Within r2SCAN, TaPt (Cmcm) ((010) in-plane biaxial strain of +3%, no out-of-plane cell relaxation) is found to have a lowest Γ-point phonon frequency excluding acoustic modes (imaginary reported as negative) of 70.91 cm^-1.
ZrPd2In (Fm-3m) was studied in HSE12, where its density of states within about 0.2 eV of the Fermi energy equals 0.505 states/eV per atom and its ⟨v_F⟩ equals 5.122 10⁵ m/s.